Simulation summary

We ran DFT (PBEsol) on La2Ni4Sb2CN (space group C2/m, No. 12) (under uniaxial strain of -1.5% in the [010] direction) and found that its mean density of states in a window of roughly ±0.2 eV centred on E_F is 0.734 states/eV per atom, its strain energy per atom is 1.114 meV atom⁻¹ and its axial stress under uniaxial loading (tensile positive) is -1.502 GPa.
We ran r2SCAN+SOC on W3Au (space group Pm-3n) (remark: doubtful) and found that its mean density of states in a window of roughly ±0.2 eV centred on E_F is 0.647 states/eV per atom.